Computed values

When cubic BAs (space group F-43m) (+0.8% uniaxial strain along [110]) is calculated with GFN1-xTB (tight binding), the energy relative to the unstrained cell is 0.822 meV/atom and the uniaxial stress, positive in tension is 2.467 GPa.
When C2H2O4 (space group P21/c) is calculated with HSE06+D3(BJ), the calculated band gap is 5.06 eV.